First-principles data

When HfAg2Rb2Se4 [C222] is calculated with evGW0@PBEsol, the calculated band gap is 2.76 eV.
When In3Fe2 [P-3m1] is calculated with r²SCAN, the energy of formation is 0.12 eV/atom.
We ran PET-OMat-S (machine-learned potential) on AgOsTaO6 [P312] (-2% (0001) biaxial strain) and found that its volume is 13.0 Å³/atom.
When ZnRuSr2O6 [I4/m] is calculated with HSE, the lowest optical phonon at the zone centre (negative if imaginary) is 74.12 cm⁻¹.
We ran r²SCAN on CuAgPtCo [Pmm2] (in the CoNiAgCu lattice) and found that its Poisson's ratio (Hill average) is 0.382, its longitudinal speed of sound in a polycrystal is 5.191 km/s, its transverse speed of sound in a polycrystal is 2.265 km/s and its elastic Debye temperature is 326.6 K.
When SrMoW5S8 [P1] (at 15 GPa) is calculated with r²SCAN, the longest distance from Sr to its first shell of neighbours is 2.909 Å and the change in volume is -14.04 %.
We ran MACE-MPA-0 (machine-learned potential) on Al4IrNiCo2 [Pmm2] and found that its lowest optical phonon at the zone centre (negative if imaginary) is 88.70 cm⁻¹.
When SnCuSb2 [I-42d] is calculated with PBEsol+D3(BJ), the density of states within about 0.2 eV of the Fermi level is 0.501 states/eV per atom.
When ordered SnCdSe0.25S0.25Te1.5 [P-1] is calculated with r²SCAN, the density is 6.551 g/cm³, the mean distance to the nearest neighbour is 2.967 Å, the lattice constant a is 7.431 Å, the lattice constant b is 8.633 Å, the lattice constant c is 8.672 Å and the mean distance from the Cd site to its 6 nearest neighbours is 3.039 Å.
When MgGaInO4 [R3m] (+1.6% (0001) biaxial strain) is calculated with r²SCAN, the calculated smallest direct gap is 2.727 eV.
When NiTiSc [Pnma] is calculated with DFT-LDA, the density of states within about 0.4 eV of the Fermi level is 0.845 states/eV per atom.
We ran PET-OMat-S (machine-learned potential) on Bi5Hf3In [P6/mmm] and found that its energy of formation is 0.00 eV/atom.
When Sn2PtS3Se3 [P3m1] (+1.6% biaxial strain in the (0001) plane, other dimensions held) is calculated with rev-vdW-DF2, the energy relative to the unstrained cell is 5.711 meV/atom and the mean in-plane stress, positive in tension is 2.494 GPa.
When Cd5TiSc4 [P4/mmm] (-1% (110) biaxial strain) is calculated with HSE, the net moment is 0.14 μB/atom.
When Ni4ErMg [F-43m] is calculated with r²SCAN, the energy of formation is -0.42 eV/atom.
When Zn2BeMg3S6 [Cm] is calculated with HSE, the calculated smallest direct gap is 4.260 eV.